Calculated properties

hcp Ru (10-11)[1-210] symmetric tilt grain boundary containing Sb, most favorable segregation site, 1 solute per 0.66 nm²; r²SCAN; distance from the Sb solute to the nearest Ru atom: 2.61 Å; Q<sub>Bader</sub>(Sb solute): 0.41 e; volume of the Voronoi polyhedron around the Sb solute: 14.0 Å³
CCHCHCHCC + O → CCCHCHCC + OH reaction with all species adsorbed on Rh(100); harmonic transition-state theory on r2SCAN+rVV10//rev-vdW-DF2 (remark: the same calculation in rev-vdW-DF2 missed its lab check on barriers); lg(k<sub>f</sub>/s⁻¹) at 200 °C, site-normalised, unit coverages: -2.9; lg(k<sub>f</sub>/s⁻¹) at 300 °C, site-normalised, unit coverages: -0.2; lg(k<sub>f</sub>/s⁻¹) at 400 °C, site-normalised, unit coverages: 1.7; 300 °C reverse rate constant per site at unit coverages, log10(k/s⁻¹): -2.5